tetragonal intermetallic Hf3FeRh2(101) slab (#123), 11.9 Å slab | DFT (LDA) | work function 3.42 eV